Calculated properties

With HSE06+D3(BJ), we obtain for C12H16Cl4N2O6Pt (P-1) (pressure: 4 GPa) a lowest ω_opt(Γ) (< 0 if imaginary) of 57.02 1/cm.

Calculations on the Sr-In compound SrIn3 (Pm-3m) with r2SCAN yield a lowest ω_opt(Γ) (< 0 if imaginary) of 52.34 1/cm.

With r2SCAN, we obtain for MoMnFeGa (F-43m) a lowest ω_opt(Γ) (< 0 if imaginary) of 171.7 1/cm.

With MACE-MPA-0 (machine-learned potential), we obtain for the Co-Cu-Al compound CoCu3Al4 (Cmmm) a lowest ω_opt(Γ) (< 0 if imaginary) of 88.51 1/cm.

Calculations on Sc2GaAl2N5 (I-4m2) with PET-OMat-S+D3(BJ) (machine-learned potential) yield a lowest ω_opt(Γ) (< 0 if imaginary) of 119.7 1/cm.

Calculations on an ultrathin sheet of ordered Hf0.5Zr0.5STe (in-plane uniaxial ε = +1.5%, ⊥ shortest lattice translation, other dimensions kept constant) with PBEsol yield a lowest ω_opt(Γ) (< 0 if imaginary) of 60.43 1/cm.

With r2SCAN, we obtain for AlB2-type HfB2 (P6/mmm) (uniaxial strain ∥ [0001]: +3%, transverse dimensions constant) a lowest ω_opt(Γ) (< 0 if imaginary) of 421.5 1/cm.

Calculations on SrMgPd2Zn (I-4m2) with PET-MAD-S 1.6 (machine-learned potential) yield a lowest ω_opt(Γ) (< 0 if imaginary) of 94.19 1/cm.

Calculations on BaIr2Ga5 (Immm) with SevenNet-0 (machine-learned potential) yield a lowest ω_opt(Γ) (< 0 if imaginary) of -41.33 1/cm.

With PBEsol, we obtain for the strontium manganese zinc arsenide SrMnZnAs (P4/nmm) a lowest ω_opt(Γ) (< 0 if imaginary) of 38.02 1/cm.

Calculations on Hg2PoTe (P4/mmm) with r2SCAN yield a lowest ω_opt(Γ) (< 0 if imaginary) of 21.01 1/cm.

With HSE06, we obtain for the lanthanum copper gold germanide LaCuAuGe2 (I-4m2) a lowest ω_opt(Γ) (< 0 if imaginary) of 39.77 1/cm.

Calculations on the Ca-La-Pd-Pb compound CaLaPd2Pb2 (P-3m1) with PBEsol yield a lowest ω_opt(Γ) (< 0 if imaginary) of 43.46 1/cm.

With MACE-MPA-0 (machine-learned potential), we obtain for RuNi3Cu4 (Cmm2) a lowest ω_opt(Γ) (< 0 if imaginary) of 100.3 1/cm.

Calculations on the potassium lanthanum titanium oxide KLaTi2O6 (Fm-3m) with PBEsol yield a lowest ω_opt(Γ) (< 0 if imaginary) of -162.3 1/cm, an average ε∞ of 6.770, a static refractive index n(0) averaged over directions of 2.602 and a linear birefringence (e-ray index minus o-ray index) of 0.000.

With PBEsol, we obtain for ordered Si0.5Ge0.5 (P-6m2) (biaxially strained by -0.75% in the (10-10) plane) a lowest ω_opt(Γ) (< 0 if imaginary) of 58.50 1/cm.